Compound; System; Method; Remark; ΔG_ads (harmonic approximation, 200 °C, 10 Pa) [eV]; ΔG_ads (harmonic approximation, 300 °C, 10 Pa) [eV]; ΔG_ads (harmonic approximation, 400 °C, 10 Pa) [eV]
AlClF2 adsorbed on Al-terminated Al3Ta(110); -; rev-vdW-DF2; this method missed its lab check on binding energies; -1.12; -0.85; -0.59
CO2 on Al/Ir-terminated IrAl(110); -; r²SCAN+rVV10//rev-vdW-DF2; the same calculation in rev-vdW-DF2 missed its lab check on binding energies; 0.54; 0.80; 1.05
MoO2(acac)2 adsorbed on Mo(110); acac: acetylacetonate; r²SCAN+rVV10//rev-vdW-DF2; "the same calculation in rev-vdW-DF2 missed its lab check on binding energies; some starts fell apart, so it may be short-lived"; -5.02; -4.66; -4.31
MoOI2 adsorbed on the Si-terminated (10-11) surface of hexagonal MoSi2; -; rev-vdW-DF2; this method missed its lab check on binding energies; -3.15; -2.84; -2.53
SiCl3CH3 adsorbed on Si-terminated IrSi(011) (axes b < a < c); -; rev-vdW-DF2; this method missed its lab check on binding energies; 0.72; 0.96; 1.19
Al(CH3)ClF adsorbate on γ-phase TiAl(110) with Al termination; -; rev-vdW-DF2; this method missed its lab check on binding energies; -0.46; -0.19; 0.08
AlF on Al/Ni-terminated NiAl(110); -; rev-vdW-DF2; this method missed its lab check on binding energies; -1.00; -0.77; -0.54
adsorbed Al(C2H5)I2 on Al-terminated Al3Ti(110); -; rev-vdW-DF2; this method missed its lab check on binding energies; -0.67; -0.38; -0.10
Al(CH2CHCH2)Cl2 on Al/Co-terminated CoAl(110); -; RPBE//rev-vdW-DF2; "the same calculation in rev-vdW-DF2 missed its lab check on binding energies; some starts fell apart, so it may be short-lived"; -0.02; 0.28; 0.58
CH3NCH2 on Al/Sc-terminated Al3Sc(111); -; r²SCAN+rVV10//rev-vdW-DF2; the same calculation in rev-vdW-DF2 missed its lab check on binding energies; -0.88; -0.61; -0.34
CH3CN adsorbed on the Ir (111) facet; -; optB88-vdW//rev-vdW-DF2; the same calculation in rev-vdW-DF2 missed its lab check on binding energies; 0.05; 0.31; 0.57
RuO2 adsorbed on the Ru (10-11) facet; -; r²SCAN+rVV10//rev-vdW-DF2; the same calculation in rev-vdW-DF2 missed its lab check on binding energies; -5.38; -5.10; -4.82
NO adsorption on Ru/Si-terminated CsCl-type RuSi(110); -; rev-vdW-DF2; this method missed its lab check on binding energies; -0.83; -0.59; -0.36
Si2Cl6 adsorbed on Si-terminated ZrSi2(021) (axes c < a < b); -; rev-vdW-DF2; this method missed its lab check on binding energies; 0.79; 1.05; 1.31
adsorbed C6H6 on Si-terminated Mo5Si3(110); -; rev-vdW-DF2; this method missed its lab check on binding energies; 0.74; 1.01; 1.28
EtCpH on Rh(211); EtCpH: 1-ethylcyclopentadiene; rev-vdW-DF2; this method missed its lab check on binding energies; -1.54; -1.25; -0.96
HI* on ScSi(010) (Sc/Si termination, cell with c < a < b); -; optB88-vdW//rev-vdW-DF2; the same calculation in rev-vdW-DF2 missed its lab check on binding energies; 0.33; 0.55; 0.76
SiH3F on Si-terminated tetragonal WSi2(112); -; rev-vdW-DF2; this method missed its lab check on binding energies; 0.77; 0.97; 1.17
atomic F adsorbed on Ni/Si-terminated NiSi(111); -; rev-vdW-DF2; this method missed its lab check on binding energies; -4.63; -4.42; -4.21
adsorbed Al(C2H5)Cl2 on Al-terminated RuAl(100); -; RPBE//rev-vdW-DF2; the same calculation in rev-vdW-DF2 missed its lab check on binding energies; 0.10; 0.38; 0.66
HCN adsorbed on the Ni (111) facet; -; r²SCAN+rVV10//rev-vdW-DF2; the same calculation in rev-vdW-DF2 missed its lab check on binding energies; -0.69; -0.44; -0.19
SiH2Cl2 on Si/Ti-terminated Ti5Si3(0001); -; optB88-vdW//rev-vdW-DF2; "the same calculation in rev-vdW-DF2 missed its lab check on binding energies; the program warned about an electronic state; some starts fell apart, so it may be short-lived"; -1.30; -1.03; -0.77
SiH3N(CH3)2 adsorbed on Si-terminated NiSi2(111); -; r²SCAN+rVV10//rev-vdW-DF2; the same calculation in rev-vdW-DF2 missed its lab check on binding energies; 0.36; 0.63; 0.91
Co(tmeda)Cl2 adsorbed on Si-terminated CoSi2(111); tmeda: tetramethylethylenediamine; optB88-vdW//rev-vdW-DF2; "the same calculation in rev-vdW-DF2 missed its lab check on binding energies; some starts fell apart, so it may be short-lived"; -0.62; -0.34; -0.07
CH3CHCH2 adsorbed on Cu(111); -; r²SCAN+rVV10//rev-vdW-DF2; the same calculation in rev-vdW-DF2 missed its lab check on binding energies; 0.53; 0.77; 1.00
CF4 adsorbed on the W (110) facet; -; r²SCAN+rVV10//rev-vdW-DF2; the same calculation in rev-vdW-DF2 missed its lab check on binding energies; 0.83; 1.04; 1.23
cyclo[CH2CH2CH2CH2CH2] adsorbed on Hf/N-terminated HfN(100); -; rev-vdW-DF2; "this method missed its lab check on binding energies; the program warned about an electronic state"; 0.67; 0.90; 1.13
adsorbed SiBr3Cl on Si-terminated TaSi2(10-12); -; r²SCAN+rVV10//rev-vdW-DF2; the same calculation in rev-vdW-DF2 missed its lab check on binding energies; 0.79; 1.05; 1.30
cyclo-[CH2CH2CH2CH2CH2CH2] on Si-terminated Mo3Si(110); -; rev-vdW-DF2; this method missed its lab check on binding energies; 0.60; 0.82; 1.05
HCN adsorbed on N-terminated ε-TaN(10-11); -; optB88-vdW//rev-vdW-DF2; the same calculation in rev-vdW-DF2 missed its lab check on binding energies; -1.97; -1.71; -1.45
cyclo[C(CCH2)CHCHCHCH] on Ni-terminated δ-Ni2Si(100) (axes b < a < c); -; r²SCAN+rVV10//rev-vdW-DF2; the same calculation in rev-vdW-DF2 missed its lab check on binding energies; -1.86; -1.56; -1.26